DFT results

Calculations on a (010) slab of Ru5V7 (Cmmm, no. 65) (film 6.3 angstroms in thickness) with HSE06 hybrid DFT yield an E_vac − EF of 4.8 eV.

Calculations on a (100) slab of CuIr2O6 (P42/mnm, no. 136) (film 4.5 angstroms in thickness) with DFT (PBEsol) yield an E_vac − EF of 6.2 eV.

With DFT (PBEsol), we obtain for a (010) slab of double perovskite RhLa2MgO6 (film 5.6 angstroms in thickness) an E_vac − EF of 4.9 eV.

Calculations on a (10-10) slab of Ag3Pd2Mg4 (P-3m1, no. 164) (film 3.9 angstroms in thickness) with r2SCAN meta-GGA (remark: doubtful) yield an E_vac − EF of 3.6 eV.